crystal & symmetry & system & theory & remark & result & measured \\
\hline
SnPtSe4 & Imma & (110) surface, 5.4 Å film & DFT-r2SCAN & - & ionization potential 5.50 eV & - \\
VCr$_{2}$AlO$_{6}$ & R3 & Ga on the Al site, 1 in every 4 substituted & DFT-r2SCAN & not the ground state; doubtful & calculated widest gap near the Fermi level 0.908 eV & - \\
IrPtSi$_{2}$ & Pmn2$_{1}$ & - & DFT-PBEsol & - & formation energy -0.77 eV/atom & - \\
WGeSi & I4mm & neutral vacant Si site, periodic cell with 27 atoms & DFT-PBE & - & density of states within about 0.4 eV of the Fermi level 0.348 states/eV per atom & - \\
ZrN(10$\bar{1}$0) slab & P6$_{3}$/mmc & 5.5 Å thick film & DFT-PBEsol & - & work function 3.92 eV & ZrN (Fm-3m): work function 3.9 eV \\
In$_{2}$Ga$_{2}$AlAs$_{5}$ & Cm & - & PET-OMat-S (machine-learned potential) & without LO-TO splitting & highest zone-center phonon 336 cm-1 & - \\
MgCdTe$_{2}$ & R3m & - & DFT-HSE06 & - & calculated band gap 2.21 eV & - \\
BiSbS$_{2}$I$_{2}$ & Pmc2$_{1}$ & freestanding sheet, 1L & HSE06@PBE & - & ionization potential 6.68 eV & - \\
SnGe$_{2}$O$_{6}$(001) slab & C2/c & 7.9 Å thick film & MACE-MPA-0 (machine-learned potential) & - & surface energy 1.26 J/m2 & - \\
InGaNAs & R3m & -1% biaxial strain in the (0001) plane, indexed on the ordered cell & DFT-PBEsol & - & density of states within about 0.4 eV of the Fermi level 0.099 states/eV per atom & - \\
Hf$_{2}$SnGeO$_{8}$ & Immm & - & DFT-r2SCAN & - & lattice constant a 6.251 Å; lattice constant b 6.658 Å; lattice constant c 6.710 Å & - \\
Sn2SeTe & P21/m & sheet, 2 layers & optB86b-vdW & - & electron affinity 3.67 eV & - \\
TaVO$_{5}$(010) slab & P2$_{1}$/m & 7.5 Å thick film & DFT-PBE & - & ionization potential 6.68 eV & - \\
Li$_{2}$CdZnP$_{2}$(11$\bar{2}$0) slab & R3m & 8.4 Å thick film & DFT-PBE & - & surface energy 0.53 J/m2 & - \\
SnGeS4 & P3m1 & neutral Sn-on-Ge antisite, 24-atom cell, from the pure elements & r²SCAN+D3(BJ) & - & formation energy -0.75 eV & - \\
In$_{4}$NPAs$_{2}$ & R3m & neutral vacant As site (site 1 of 2), periodic cell with 32 atoms & DFT-r2SCAN & - & mean outward shift of the defect site's first shell of neighbours -0.159 Å; largest shift of a host atom 0.287 Å & - \\